Calculated properties

Experiment gives Cu (Fm-3m) a shear modulus of 44 GPa (fcc), a Young's modulus of 124 GPa (wire), a C11 of 168 GPa (single crystal, 300 K) and a C12 of 123 GPa (fcc, single crystal, 298 K). According to r2SCAN, fcc Cu has a N(E) within ~0.2 eV of E<sub>F</sub> of 0.283 states/eV per atom, an average Fermi velocity of 11.51 10⁵ m/s, a Hill-averaged shear modulus G<sub>H</sub> of 58.00 GPa, a Young's modulus (Voigt–Reuss–Hill average) of 155.5 GPa, an elastic stiffness coefficient c<sub>11</sub> of 199.7 GPa and an elastic stiffness coefficient c<sub>12</sub> of 143.5 GPa.

In experiments on unstrained Fe3Ga (Fm-3m), the ordered moment is 2.18 μB (for Fe, 298 K, site D). According to PBEsol, D019 Fe<sub>3</sub>Ga (-2% biaxial strain in the (0001) plane) has a N(E) within ~0.2 eV of E<sub>F</sub> of 0.834 states/eV per atom, a spin polarization around the Fermi energy of 16.64 %, a largest on-site spin moment of 2.073 μB, an elastic strain energy of 12.35 meV atom⁻¹ and a half-trace of the in-plane stress tensor (compression negative) of -8.252 GPa.

At the PBEsol level, hexagonal HfPo in P6<sub>3</sub>/mmc shows a N(E) within ~0.2 eV of E<sub>F</sub> of 0.318 states/eV per atom, a Hill-averaged shear modulus G<sub>H</sub> of 59.72 GPa, a Young's modulus (Voigt–Reuss–Hill average) of 148.3 GPa, an elastic stiffness coefficient c<sub>11</sub> of 144.0 GPa, an elastic stiffness coefficient c<sub>12</sub> of 56.92 GPa and an elastic stiffness coefficient c<sub>13</sub> of 73.61 GPa.

At the r2SCAN level, tetragonal Mg<sub>3</sub>LaZr<sub>2</sub> in P4/mmm shows a N(E) within ~0.2 eV of E<sub>F</sub> of 1.040 states/eV per atom.

At the r2SCAN level, tetragonal RhCo<sub>6</sub>Pt in P4/mmm (-4.5% biaxial strain in the (100) plane, other dimensions held) shows a N(E) within ~0.2 eV of E<sub>F</sub> of 0.839 states/eV per atom, a spin polarization around the Fermi energy of -63.58 % and a largest on-site spin moment of 1.934 μB.

At the PBEsol level, tetragonal Y<sub>2</sub>RePt<sub>3</sub>Si<sub>4</sub> in P-4m2 (+3% biaxial strain in the (001) plane) shows a N(E) within ~0.2 eV of E<sub>F</sub> of 0.386 states/eV per atom, an elastic strain energy of 23.24 meV atom⁻¹ and a half-trace of the in-plane stress tensor (compression negative) of 7.255 GPa.

According to HSE12, orthorhombic La<sub>2</sub>YBiTe<sub>2</sub> in Imm2 (+1.2% uniaxial strain along [001]) has a N(E) within ~0.2 eV of E<sub>F</sub> of 0.408 states/eV per atom, an elastic strain energy of 0.809 meV atom⁻¹ and a σ (uniaxial, tension positive) of 0.655 GPa.

According to WC, trigonal BaZrPd<sub>2</sub>Sb<sub>2</sub> in P-3m1 has a N(E) within ~0.2 eV of E<sub>F</sub> of 0.496 states/eV per atom.

According to PBEsol, rhombohedral CaPdSnGe in R3m (on the lattice of CaPdGaGe) has a N(E) within ~0.2 eV of E<sub>F</sub> of 0.418 states/eV per atom and an average Fermi velocity of 5.471 10⁵ m/s.

According to r2SCAN, tetragonal Ti<sub>4</sub>RuRh in P4/mmm has a N(E) within ~0.2 eV of E<sub>F</sub> of 0.714 states/eV per atom.

At the TASK level, rutile NbO2 in P42/mnm shows a N(E) within ~0.2 eV of E<sub>F</sub> of 0.434 states/eV per atom.

At the r2SCAN level, Ti3V3C4 in P3m1 shows a N(E) within ~0.2 eV of E<sub>F</sub> of 0.445 states/eV per atom, a spin polarization around the Fermi energy of 1.71 % and a largest on-site spin moment of 0.735 μB.

According to r²SCAN+rVV10, monoclinic PdNb<sub>2</sub>S<sub>6</sub> in C2/m has a N(E) within ~0.2 eV of E<sub>F</sub> of 0.141 states/eV per atom.

According to SCAN+rVV10, orthorhombic Sr<sub>4</sub>AuAg<sub>3</sub> in Pmm2 has a N(E) within ~0.2 eV of E<sub>F</sub> of 0.594 states/eV per atom.

According to HSEsol, cubic SrAlBr<sub>6</sub> in Fm-3m has a N(E) within ~0.2 eV of E<sub>F</sub> of 1.015 states/eV per atom.

According to PBEsol+SOC, rhombohedral FeNiF<sub>6</sub> in R-3 has a N(E) within ~0.2 eV of E<sub>F</sub> of 0.262 states/eV per atom, a largest on-site spin moment of 3.691 μB and a maximum absolute site-resolved orbital moment m<sub>orb</sub> of 0.119 μB.

At the vdW-DF-cx level, tetragonal Sc<sub>2</sub>OsAg in P4/mmm shows a N(E) within ~0.2 eV of E<sub>F</sub> of 0.476 states/eV per atom and an average Fermi velocity of 5.386 10⁵ m/s.

At the r2SCAN level, cubic UNi<sub>4</sub>In in F-43m shows a N(E) within ~0.2 eV of E<sub>F</sub> of 1.194 states/eV per atom, a spin polarization around the Fermi energy of 32.78 % and a largest on-site spin moment of 1.720 μB.

According to LAK, tetragonal MnRh<sub>2</sub>In in P4/mmm (+2% biaxial strain in the (001) plane) has a N(E) within ~0.2 eV of E<sub>F</sub> of 0.277 states/eV per atom, an average Fermi velocity of 6.396 10⁵ m/s, a spin polarization around the Fermi energy of 10.10 % and a largest on-site spin moment of 4.023 μB.

According to vdW-DF3-opt1, HgSnGaF6 in P3 has a N(E) within ~0.2 eV of E<sub>F</sub> of 0.355 states/eV per atom.

According to r2SCAN, tetragonal AgCuBi in I4/mmm (-2.4% uniaxial strain along [100]) has a N(E) within ~0.2 eV of E<sub>F</sub> of 0.393 states/eV per atom, an elastic strain energy of 3.056 meV atom⁻¹ and a σ (uniaxial, tension positive) of -1.855 GPa.

At the PBEsol+SOC level, hexagonal YCuGe in P-6m2 shows a N(E) within ~0.2 eV of E<sub>F</sub> of 0.540 states/eV per atom.

According to r²SCAN+rVV10, tetragonal Nb<sub>8</sub>Re in I4/mmm has a N(E) within ~0.2 eV of E<sub>F</sub> of 1.075 states/eV per atom.

At the BEEF-vdW level, tetragonal MgSc<sub>2</sub>Zr in P4/mmm shows a N(E) within ~0.2 eV of E<sub>F</sub> of 1.166 states/eV per atom and an average Fermi velocity of 2.232 10⁵ m/s.